DFT results

crystal	space group	system	functional	remark	result
K1 Sc1 Te2	R-3m	-	RPA@r2SCAN	doubtful: it includes the strain energy of another functional's geometry	formation energy -1.5 eV/atom
Ba4 Cu4 S1 Se4 Te1	P-1	-	GGA-PBEsol	-	formation energy -1.1 eV/atom
Cl2 Fe2 O1 Te1	Pmmn	pressure: 1 GPa	r²SCAN	-	magnetic moment 1.3 μB/atom
PdCo7Ge4	P-3m1	-	optPBE-vdW	-	density of states within about 0.4 eV of the Fermi level 1.071 states/eV per atom